Calculations on PbPd5Te2 (space group I4/mmm) with r2SCAN yield a theoretical density of 9.87 g/cm³, a formation energy with respect to competing phases of 21 meV/atom, a cohesive energy (E_coh) of 3.83 eV atom⁻¹ and a N(EF) of 0.41 per eV per atom.